Computed values

Within r²SCAN on HSE06 geometries, Ge on Si's site next to N on Si's site in diamond cubic Si [Fd-3m] (charge 0, spin 1/2, about C3v symmetry, nucleus: Ge with 3 Si at 2.37 Å, part of the defect and with the most spin) (remark: sensitive to the k-mesh) is found to have an atomic spin population (Voronoi partitioning) of 0.485 electrons.

Within PBEsol ΔSCF on r²SCAN geometries, an O-for-N substitution neighboring a S-for-N substitution (O_{N}–S_{N}) in aluminum nitride (charge 0, atom: O with 3 Al at 1.76 to 1.88 Å, part of the defect) (remark: such values missed their lab check) is found to have an O 1s XPS chemical shift vs. O on the N site (q = +1) of -2.59 eV.

Within B2GP-PLYP-D3(BJ)//ωB97X-D3(BJ), the Br⁻ + CI3⁺ ion-pair channel of gas-phase CBrI3 under electron impact (remark: not checked against measurements) is found to have a thermodynamic threshold energy at 0 K of 6.31 eV.

an isolated V⁰–Zn⁰ atom pair (most stable electronic state found, E = 0 for the dissociated atoms) was studied in scalar-relativistic LDA (remark: not checked against measurements), where its interaction energy at a separation of 2 Å equals 0.300 eV, its interaction energy at a separation of 2.2 Å equals -0.446 eV and its interaction energy at a separation of 2.4 Å equals -0.751 eV.

The reaction OH* + aniline → NHPh* + H2O on (0001) facet of hexagonal La2O3 bearing 10.0 hydroxyl (OH) groups per square nanometer (1.20 nm² supercell, gas pressure 10 Pa) was studied in transition-state theory on HSE06-D3(BJ)//r²SCAN+rVV10 (remark: r2SCAN+rVV10 missed its lab check on sticking probabilities; includes a rearrangement of the surface; the slab has a lower form; the surface has many forms, and lower ones may exist), where its log10 of the net rate per site in s⁻¹ at 150 °C, ignoring competing reactions equals -2.2, its log10 of the net rate per site in s⁻¹ at 250 °C, ignoring competing reactions equals -0.4, its log10 of the net rate per site in s⁻¹ at 350 °C, ignoring competing reactions equals 0.1 and its log10 of the net rate per site in s⁻¹ at 450 °C, ignoring competing reactions equals 0.5.

the ring opening of Si(OH)2O(SiH2O), a cluster model of strained SiO2, by OH⁻ in aqueous solution at the Si–O bond of Si(OH)2-O (3 extra explicit H2O, [etchant] = 1 M, associative pathway) was studied in ωB97M-V/SMD//B3LYP-D4 (remark: this method missed its lab check; the change with temperature is unreliable), where its largest free energy barrier at 80 °C measured from the reactants or any preceding minimum equals 42.3 kJ mol⁻¹ and its log10 of the Eyring rate constant per bond (s⁻¹) at 80 °C and 1 M etchant equals 6.6.

the elementary step cyclo[CCHCHCHCHCH]* + O* -> cyclo[CCCHCHCHCH]* + OH* on the Ru(0001) surface was studied in r²SCAN+rVV10//rev-vdW-DF2 (remark: not checked against measurements), where its ΔE_rxn (species adsorbed separately) equals 1.31 eV.

Within r²SCAN on r²SCAN+rVV10 geometries, a free-standing (112) film of 8 cation layers cut from tetragonal (P42/nmc) Hf0.5Zr0.5O2 (indexed on a 3.6 × 3.6 × 5.2 Å cell, Hf and Zr in alternate planes, with 3 HCl taken up on each face per 37 Å² cell) (remark: not checked against measurements; it may have no barrier to the lower form; only metastable) is found to have a surface energy σ (mean of both faces, relative to the crystal and free HCl at 0 K) of -0.20 J/m² and an E_rel w.r.t. monoclinic P21/c bulk and HCl(g) at 0 K of 57.6 meV per cation.